* trigonal ordered WSe₀.₅S₁.₅ in P3m1, trigonal: vdW-DF-cx net magnetic moment μ 0.00 μB per atom